Compound & Space group & Case & experiment & Theory & Result \\
\hline
sodium hexafluorophosphate & R-3, rhombohedral & - & - & HSE06 & computed band-gap energy 10.13 eV \\
cobalt iron fluoride (CoFeF$_{7}$) & P-1, triclinic & - & - & r²SCAN & mean atomic volume 12.3 Å³/atom \\
copper magnesium gallium sulfide (CuMgGa$_{4}$S$_{8}$) & P1, triclinic & - & - & PBEsol & mean atomic volume 20.8 Å³/atom \\
cobalt gallium germanide (Co$_{2}$Ga$_{5}$Ge) & Pnnm, orthorhombic & - & - & r²SCAN & formation energy per atom -0.09 eV/atom \\
cesium rubidium iodide (Cs$_{2}$RbI$_{3}$) & C2/m, monoclinic & - & - & HSEsol & formation energy per atom -1.67 eV/atom \\
tetragonal cesium azide & - & - & density 3.5 g/cm³ (approximate) & r²SCAN+rVV10 & calculated density 3.46 g/cm³; decomposition energy ΔE$_{d}$ (compound minus competing phases) -20 meV atom⁻¹; E$_{coh}$ per atom 4.04 eV/atom \\
Rb3B2Cl9 & P-1 & - & - & r²SCAN+rVV10 & mean atomic volume 28.3 Å³/atom \\
cesium silver ruthenium oxide (CsAgRu$_{2}$O$_{6}$) & P-31m, trigonal & - & - & r²SCAN+rVV10 & net spin moment 0.00 μB per atom \\
Ba$_{2}$Mg$_{15}$Al$_{2}$ intermetallic & R-3m, rhombohedral & - & - & r²SCAN & calculated density 2.37 g/cm³; decomposition energy ΔE$_{d}$ (compound minus competing phases) 26 meV atom⁻¹; E$_{coh}$ per atom 2.01 eV/atom; N(E$_{F}$) 0.32 per eV per atom \\
sodium strontium iron oxide (NaSrFe$_{2}$O$_{6}$) & Fm-3m, cubic & - & - & r²SCAN & formation energy per atom -1.82 eV/atom \\
potassium indium telluride (KInTe$_{2}$) & I4/mcm, tetragonal & - & - & r²SCAN & formation energy per atom -0.90 eV/atom \\
KBF$_{2}$(OH)$_{2}$ & P2$_{1}$2$_{1}$2$_{1}$, orthorhombic & - & - & r²SCAN+rVV10 & mean atomic volume 11.0 Å³/atom \\
cesium silver gold chloride (Cs$_{2}$AgAuCl$_{6}$) & C2/m, monoclinic & - & - & r²SCAN+rVV10 & calculated density 4.52 g/cm³; decomposition energy ΔE$_{d}$ (compound minus competing phases) 72 meV atom⁻¹; E$_{coh}$ per atom 2.95 eV/atom \\
yttrium tantalum ruthenium boride (Y$_{2}$Ta$_{7}$Ru$_{3}$B$_{8}$) & Pmmm, orthorhombic & - & - & PBE & formation energy per atom -0.66 eV/atom \\
Y$_{2}$Cu$_{15}$Al$_{2}$ intermetallic & R-3m, rhombohedral & - & - & r²SCAN & mean atomic volume 13.7 Å³/atom \\
LaRu2As2 & I4/mmm & no spin & - & r²SCAN & mean atomic volume 19.1 Å³/atom \\
Cr3Si-type Nb$_{3}$Rh & - & - & - & r²SCAN & calculated density 9.29 g/cm³; E$_{coh}$ per atom 6.50 eV/atom; N(E$_{F}$) 0.56 per eV per atom \\
sodium gold oxide (NaAuO) & I4/mmm, tetragonal & - & - & r²SCAN & calculated density 7.75 g/cm³; decomposition energy ΔE$_{d}$ (compound minus competing phases) 3 meV atom⁻¹; E$_{coh}$ per atom 3.38 eV/atom \\
calcium lead chloride (CaPb$_{3}$Cl$_{8}$) & R-3m, rhombohedral & - & - & HSE06+D3 & formation energy per atom -1.60 eV/atom \\
AlSCl & Iba2, orthorhombic & - & - & PET-MAD, harmonic (on a structure that the potential relaxed and DFT didn't) & wavenumber of the lowest-lying q = 0 optical phonon computed with an ML potential (negative for an unstable mode) 56 cm^-1; highest Γ-point phonon frequency without LO-TO splitting (machine-learning potential) 570 cm^-1; phonon ω$_{min}$ over cell-doubling q (ML potential, < 0 if imaginary) 21 cm^-1; largest imaginary phonon frequency from a machine-learning potential (given as negative, 0 if none) 0 cm^-1; highest phonon frequency from a machine-learned interatomic potential 589 cm^-1; average vibrational frequency calculated with a machine-learned force field 253 cm^-1 \\
Cs2RhF5 & P4/mmm & - & - & HSE06 & computed smallest direct band-gap energy E$_{g}$,dir 2.70 eV \\
Pa$_{2}$GeAsTe$_{2}$ & P4$_{2}$/mmc, tetragonal & - & - & PBEsol & net spin moment 0.00 μB per atom \\
CsVTeO$_{6}$ & Imma, orthorhombic & - & - & r²SCAN & calculated density 5.36 g/cm³; decomposition energy ΔE$_{d}$ (compound minus competing phases) -10 meV atom⁻¹; E$_{coh}$ per atom 4.60 eV/atom \\
potassium iodide (KI$_{2}$) & Cmme, orthorhombic & - & - & r²SCAN & mean atomic volume 44.7 Å³/atom \\